Formula & Symmetry & Case & Theory & Remark & G0W0 ionization potential [eV] & E_vac − E_CBM (G0W0, most stable face) [eV] \\
\hline
TlHo2(AsO4)3 & C2/c & (010) surface & band alignment in G0W0 (on r2SCAN's bands) & 4f levels left out & 9.35 & 5.35 \\